DFT results

compound, case, theory, remark, result
amorphous InGaO_x (In/Ga = 3/1), "O atom (bonded to 3 In and 1 Ga; 2.95 Å from the defect) at interstitial H (charge +1; as a hydroxyl; nearest metals Ga at 2.2 Å, In at 2.6 Å, In at 2.6 Å, In at 2.7 Å and In at 2.7 Å)", LAK on r2SCAN geometries, such values missed their lab check; a learned potential made the glass, NQCC C_Q for ¹⁷O 2.95 MHz
amorphous GaZnO_x (Ga/Zn = 1/5), "O atom (bonded to 3 Zn; 2.86 Å from the defect) at interstitial H (charge +1; as a hydroxyl; nearest metals Ga at 2.5 Å, Zn at 2.6 Å, Zn at 2.9 Å, Zn at 2.9 Å and Zn at 3.0 Å)", DFT (r2SCAN), such values missed their lab check; a learned potential made the glass, NQCC C_Q for ¹⁷O 4.00 MHz; asymmetry parameter of the nuclear quadrupole interaction 0.33
"amorphous mixed oxide of indium, gallium and zinc in the atomic proportions 3:2:1", "O atom (bonded to 1 In and 2 Ga; 2.75 Å from the defect) at an O vacancy holding one H (charge -1; as H on metal; the missing O was bonded to 2 In and 2 Ga; nearest metals Ga at 1.7 Å, Ga at 1.9 Å, In at 2.9 Å, In at 3.4 Å and In at 3.4 Å)", LAK on r2SCAN geometries, "such values missed their lab check; a learned potential made the glass; it may ionize in a larger cell; metals trap two of the electrons, and in HSE06 such forms are almost never as stable as charge +1; includes a lasting rearrangement of the glass", NQCC C_Q for ¹⁷O 4.05 MHz
"amorphous mixed oxide of indium, gallium and zinc in the atomic proportions 5:1:6", "O atom (bonded to 4 Zn; 3.87 Å from the defect) at interstitial H (charge -1; as H on metal; nearest metals Zn at 1.6 Å, Zn at 1.7 Å, In at 3.1 Å, In at 3.4 Å and Zn at 3.4 Å)", HSE06 on r2SCAN geometries, such values missed their lab check; a learned potential made the glass; usually not the lowest form at this charge; includes a lasting rearrangement of the glass, NQCC C_Q for ¹⁷O 1.56 MHz
amorphous In-Ga oxide (In:Ga = 1:2), "O atom (of a hydroxyl; neighbours Ga at 1.85 Å (which has 4 O), In at 2.25 Å (4 O); H at 0.973 Å; 0.97 Å from the defect) at interstitial H (charge -1; as a hydroxyl; nearest metals Ga at 2.5 Å, Ga at 2.6 Å, In at 2.7 Å, In at 3.2 Å and Ga at 3.2 Å)", DFT (r2SCAN), "such values missed their lab check; a learned potential made the glass; metals trap two of the electrons, and in HSE06 such forms are almost never as stable as charge +1", NQCC C_Q for ¹⁷O -6.43 MHz; asymmetry parameter of the nuclear quadrupole interaction 0.82
"amorphous mixed oxide of indium, gallium and zinc in the atomic proportions 5:1:3", "O atom (bonded to 1 In, 1 Ga and 2 Zn; 2.79 Å from the defect) at interstitial H (charge -1; as a hydroxyl; nearest metals Zn at 2.3 Å, In at 2.6 Å, Ga at 2.8 Å, In at 2.9 Å and Zn at 3.0 Å)", DFT (r2SCAN), "such values missed their lab check; a learned potential made the glass; it may ionize in a larger cell; metals trap two of the electrons, and in HSE06 such forms are almost never as stable as charge +1", NQCC C_Q for ¹⁷O -2.57 MHz; asymmetry parameter of the nuclear quadrupole interaction 0.88
"amorphous mixed oxide of indium, gallium and zinc in the atomic proportions 10:1:1", "O atom (of a hydroxyl; neighbours Zn at 1.93 Å (which has 5 O), In at 2.08 Å (6 O); H at 0.996 Å; 1.0 Å from the defect) at interstitial H (charge +1; as a hydroxyl; nearest metals In at 2.6 Å, In at 2.6 Å, Zn at 2.7 Å, In at 2.8 Å and In at 3.3 Å)", HSE06 on r2SCAN geometries, "such values missed their lab check; a learned potential made the glass; the sign means little, as η is near 1", NQCC C_Q for ¹⁷O 4.20 MHz; asymmetry parameter of the nuclear quadrupole interaction 0.94
amorphous InGaO_x (In/Ga = 2/1), "O atom (bonded to 3 In at 2.03 to 2.09 Å), pristine, quenched model 5", DFT (r2SCAN), such values missed their lab check; a learned potential made the glass, NQCC C_Q for ¹⁷O 5.62 MHz; asymmetry parameter of the nuclear quadrupole interaction 0.09
amorphous Ga2O3, "O atom (bonded to 3 Ga; 3.68 Å from the defect) at an O vacancy (charge +2; the missing O was bonded to 3 Ga; nearest metals Ga at 1.4 Å, Ga at 2.0 Å, Ga at 2.3 Å, Ga at 2.7 Å and Ga at 3.3 Å)", HSE06 on r2SCAN geometries, such values missed their lab check; a learned potential made the glass, NQCC C_Q for ¹⁷O 5.78 MHz
amorphous InZnO_x (In/Zn = 2/1), "O atom (bonded to 3 In and 1 Zn at 2.04 to 2.36 Å), pristine, quenched model 8", DFT (r2SCAN), such values missed their lab check; a learned potential made the glass, NQCC C_Q for ¹⁷O 3.10 MHz; asymmetry parameter of the nuclear quadrupole interaction 0.38
"amorphous mixed oxide of indium, gallium and zinc in the atomic proportions 1:4:1", "O atom (bonded to 3 Ga at 1.82 to 2.03 Å), pristine, quenched model 3", DFT (r2SCAN), such values missed their lab check; a learned potential made the glass, NQCC C_Q for ¹⁷O 3.69 MHz; asymmetry parameter of the nuclear quadrupole interaction 0.84
"amorphous mixed oxide of indium, gallium and zinc in the atomic proportions 2:3:1", "O atom (bonded to 2 In, 1 Ga and 1 Zn; 3.00 Å from the defect) at interstitial H (charge -1; as H on metal; nearest metals Ga at 1.9 Å, In at 1.9 Å, Ga at 3.0 Å, Ga at 3.2 Å and Ga at 3.3 Å)", HSE06 on r2SCAN geometries, such values missed their lab check; a learned potential made the glass; usually not the lowest form at this charge, NQCC C_Q for ¹⁷O -4.99 MHz
amorphous Ga-Zn oxide (Ga:Zn = 1:1), "O atom (bonded to 2 Ga and 1 Zn at 1.83 to 2.03 Å) (the lower in coupling of 2 such), defect-free, quenched sample 6", HSE06 on r2SCAN geometries, "such values missed their lab check; a learned potential made the glass; the sign means little, as η is near 1", NQCC C_Q for ¹⁷O 4.72 MHz
amorphous In-Zn oxide (In:Zn = 5:1), "O atom (bonded to 3 In and 1 Zn; 3.66 Å from the defect) at interstitial H (charge +1; as a hydroxyl; nearest metals In at 2.6 Å, In at 2.6 Å, In at 2.6 Å, In at 2.8 Å and In at 3.4 Å)", HSE06 on r2SCAN geometries, such values missed their lab check; a learned potential made the glass, NQCC C_Q for ¹⁷O 2.80 MHz
amorphous In-Zn oxide (In:Zn = 1:2), "O atom (bonded to 2 In and 2 Zn; 2.94 Å from the defect) at an O vacancy (charge 0; the missing O was bonded to 2 In and 2 Zn; nearest metals Zn at 1.5 Å, Zn at 1.6 Å, In at 2.3 Å, In at 2.6 Å and Zn at 2.9 Å)", LAK on r2SCAN geometries, "such values missed their lab check; a learned potential made the glass; the sign means little, as η is near 1", NQCC C_Q for ¹⁷O -2.87 MHz
amorphous InGaO_x (In/Ga = 1/5), "O atom (bonded to 1 In and 2 Ga; 3.62 Å from the defect) at interstitial H (charge -1; as a hydroxyl; nearest metals Ga at 2.4 Å, Ga at 2.6 Å, Ga at 2.7 Å, Ga at 2.7 Å and Ga at 2.8 Å)", LAK on r2SCAN geometries, "such values missed their lab check; a learned potential made the glass; metals trap two of the electrons, and in HSE06 such forms are almost never as stable as charge +1", NQCC C_Q for ¹⁷O 6.07 MHz
amorphous InZnO_x (In/Zn = 1/1), "O atom (bonded to 3 In and 1 Zn; 3.51 Å from the defect) at interstitial H (charge -1; as a hydroxyl; nearest metals Zn at 2.3 Å, In at 2.5 Å, Zn at 2.5 Å, Zn at 2.7 Å and In at 3.0 Å)", HSE06 on r2SCAN geometries, "such values missed their lab check; a learned potential made the glass; it may ionize in a larger cell; metals trap two of the electrons, and in HSE06 such forms are almost never as stable as charge +1; includes a lasting rearrangement of the glass", NQCC C_Q for ¹⁷O -3.28 MHz
"amorphous mixed oxide of indium, gallium and zinc in the atomic proportions 1:1:2", "O atom (bonded to 1 In, 1 Ga and 2 Zn; 2.87 Å from the defect) at an O vacancy (charge 0; the missing O was bonded to 2 In and 2 Zn; nearest metals Zn at 1.6 Å, In at 1.9 Å, In at 2.4 Å, Zn at 2.6 Å and Ga at 3.3 Å)", LAK on r2SCAN geometries, such values missed their lab check; a learned potential made the glass, NQCC C_Q for ¹⁷O -1.70 MHz
amorphous In-Zn oxide (In:Zn = 1:5), "O atom (bonded to 4 Zn; 2.47 Å from the defect) at interstitial H (charge -1; as H on metal; nearest metals Zn at 1.7 Å, Zn at 1.7 Å, Zn at 1.7 Å, Zn at 3.3 Å and Zn at 3.4 Å)", DFT (r2SCAN), such values missed their lab check; a learned potential made the glass; usually not the lowest form at this charge, NQCC C_Q for ¹⁷O 1.89 MHz; asymmetry parameter of the nuclear quadrupole interaction 0.34
amorphous In-Ga-Zn oxide (In:Ga:Zn = 2:1:3), "O atom (bonded to 2 In and 2 Zn; 3.04 Å from the defect) at an O vacancy (charge 0; the missing O was bonded to 2 In and 2 Zn; nearest metals Zn at 1.4 Å, In at 1.8 Å, Zn at 1.9 Å, In at 2.5 Å and In at 3.5 Å)", LAK on r2SCAN geometries, such values missed their lab check; a learned potential made the glass, NQCC C_Q for ¹⁷O 3.01 MHz
amorphous GaZnO_x (Ga/Zn = 2/1), "O atom (bonded to 3 Ga; to 2 Ga and 1 Zn without the defect; 2.02 Å from the defect) at an O vacancy holding one H (charge +1; as H on metal; the missing O was bonded to 2 Ga and 1 Zn; nearest metals Ga at 1.6 Å, Zn at 1.9 Å, Ga at 2.1 Å, Zn at 3.4 Å and Zn at 3.7 Å)", DFT (r2SCAN), such values missed their lab check; a learned potential made the glass, NQCC C_Q for ¹⁷O 5.29 MHz; asymmetry parameter of the nuclear quadrupole interaction 0.19
"amorphous mixed oxide of indium, gallium and zinc in the atomic proportions 3:1:1", "O atom (bonded to 3 In and 1 Zn; 3.78 Å from the defect) at interstitial H (charge -1; as H on metal; nearest metals Zn at 1.6 Å, In at 1.9 Å, In at 2.3 Å, Zn at 3.0 Å and Zn at 3.5 Å)", HSE06 on r2SCAN geometries, such values missed their lab check; a learned potential made the glass; usually not the lowest form at this charge, NQCC C_Q for ¹⁷O -1.70 MHz
amorphous GaZnO_x (Ga/Zn = 1/2), "O atom (bonded to 2 Ga and 2 Zn at 1.87 to 2.13 Å), pristine, quenched model 4", DFT (r2SCAN), such values missed their lab check; a learned potential made the glass, NQCC C_Q for ¹⁷O -1.41 MHz; asymmetry parameter of the nuclear quadrupole interaction 0.48
amorphous In-Ga-Zn oxide (In:Ga:Zn = 1:3:2), "O atom (bonded to 1 In and 2 Zn; to 1 In, 1 Ga and 1 Zn without the defect; 2.55 Å from the defect) at an O vacancy (charge +2; the missing O was bonded to 1 In, 1 Ga and 2 Zn; nearest metals Ga at 2.0 Å, Zn at 2.1 Å, Zn at 2.5 Å, In at 2.7 Å and Ga at 3.5 Å)", DFT (r2SCAN), "such values missed their lab check; a learned potential made the glass; includes a lasting rearrangement of the glass; the sign means little, as η is near 1", NQCC C_Q for ¹⁷O 0.96 MHz; asymmetry parameter of the nuclear quadrupole interaction 0.99
"amorphous mixed oxide of indium, gallium and zinc in the atomic proportions 1:3:6", "O atom (bonded to 1 Ga and 3 Zn at 1.86 to 2.08 Å), pristine, quenched model 6", HSE06 on r2SCAN geometries, such values missed their lab check; a learned potential made the glass, NQCC C_Q for ¹⁷O -3.27 MHz